{"compound": "high quartz (SiO2)", "method": "DFT (LDA)", "energy relative to the C2/c structure [meV/atom]": 48.25}